First-principles data

Task: estimate the r2SCAN result for a sheet of CdCl2.
Answer: electron affinity (EA) 3.7 eV

Task: estimate the optB88-vdW result for an ultrathin sheet of GeBiSbSe$_4$.
Answer: electron affinity (EA) 4.8 eV